With r2SCAN+rVV10, we obtain for a surface Ru atom (bonded to 9 Ru, and to Ru of the adsorbate; level with the adsorbate-free surface's top heavy atom; one of 3 alike) beside intact adsorbed (benzene)(1,3-cyclohexadiene)ruthenium on clean (0001) surface of ruthenium (coverage 0.99 per nm²) (remark: partly dissociated, with a bond stretched by over 18%) a shortest bond length Ru-Ru of 2.56 Å, a longest bond length Ru-Ru of 2.97 Å and a bond length Ru-Ru (to the adsorbate) of 2.42 Å.